Simulation summary

1. SrCr5Se8 [Cm, monoclinic]: r2SCAN electrons per atom (filled shells, Cr 3d) 4.7, band centre from the Fermi level (filled shells, Cr 3d) -2.81 eV, electrons per atom (filled shells, Se 4p) 4.7, band centre from the Fermi level (filled shells, Se 4p) -3.69 eV